Calculated properties

[DFT-HSE06] diamond cubic Si in Fd-3m, Ga on Si's site next to interstitial Fe, charge +1, spin 2, about Cs symmetry, nucleus: Si with 3 Si at 2.35 to 2.37 Å, 1 Ga at 2.44 Å and 1 Fe at 2.81 Å, 2.81 Å from the atom with the most spin (remark: the isotropic part lacks core polarization): ²⁹Si A-tensor principal component of least magnitude = -7.84 MHz, ²⁹Si principal hyperfine coupling constant (intermediate in magnitude) = -8.43 MHz, silicon-29 hyperfine interaction along the principal axis of strongest coupling = -10.8 MHz